When AuCuGa2O4 (P-6m2) (at 9 GPa) is calculated with DFT (LDA), the cell volume per atom is 10.7 Å^3/atom.

When the tungsten titanium oxide WTi₃O₈ (#10) (at 2.5 GPa) is calculated with DFT-PBEsol, the cell volume per atom is 10.5 Å^3/atom.

We ran rigid-ion Morse (force field) on ordered Ge₀.₂₅Si₀.₇₅O₂ (#12) ((100) biaxial strain, ε = -0.5%) and found that its cell volume per atom is 8.6 Å^3/atom.

When Hf3Ti6Fe4As (P63/mmc) is calculated with DFT-PBE, the cell volume per atom is 16.2 Å^3/atom.